[mBEEF] Sc₃IrGa₃ [C2/m]: DOS within ~0.4 eV of E_F = 0.656 states/eV per atom
[DFT (r2SCAN)] Mg₂CuGa₈ [Cmmm], Al at the Ga position (Al_Ga) (site 2 of 3), 1-in-24 replacement: DOS within ~0.4 eV of E_F = 0.327 states/eV per atom
[rev-vdW-DF2] HfRh₂Zn [P4/mmm]: DOS within ~0.4 eV of E_F = 0.181 states/eV per atom
[LDA+SOC] NiAs-type AuSn, Ti at the Sn position (Ti_Sn), with 25% titanium: DOS within ~0.4 eV of E_F = 0.629 states/eV per atom
[SCAN] MgIrP [P6̄2m], As at the P position (As_P) (next to 3 Ir and 6 Mg), with 5.56% arsenic: DOS within ~0.4 eV of E_F = 0.214 states/eV per atom
[SG4] C40 tantalum disilicide [P6₄22], Sb at the Ta position (Sb_Ta), with 16.7% antimony: DOS within ~0.4 eV of E_F = 0.273 states/eV per atom
[hybrid DFT (HSE06)] MgCu2Zn6 [C2/m]: DOS within ~0.4 eV of E_F = 0.219 states/eV per atom
[DFT (PBEsol)] FeNi₆ [I4/mmm], Li at the Ni position (Li_Ni) (site 3 of 3), with 16.7% lithium: DOS within ~0.4 eV of E_F = 1.193 states/eV per atom, spin polarization ratio near the Fermi energy = -46.25 %, total spin magnetic moment of the cell = 5.196 Bohr magnetons, maximum spin magnetic moment on a single atom = 2.572 Bohr magnetons
[v2-sregTM] Ca5Ag2Cd [Fmmm]: DOS within ~0.4 eV of E_F = 0.715 states/eV per atom
[MGGAC] Fe₆BSiGe [P6̄]: DOS within ~0.4 eV of E_F = 0.412 states/eV per atom, spin polarization ratio near the Fermi energy = -61.07 %, maximum spin magnetic moment on a single atom = 2.507 Bohr magnetons
[r2SCAN+rVV10] PtTe [R3̄m], Zr at the Pt position (Zr_Pt), 1-in-14 replacement: DOS within ~0.4 eV of E_F = 0.458 states/eV per atom
[DFT (r2SCAN)] BaO2F [R3m], P substituting for O (4-fold site), 1 in 16: DOS within ~0.4 eV of E_F = 0.753 states/eV per atom